Calculations on B on the Ga site in GaAl7N8 (Cm) (ordered phase of the alloy) with HSE06 yield a d_min(B–N), q = +1 of 1.53 Å and an off-centre displacement of the B atom at charge +1 of 0.49 Å.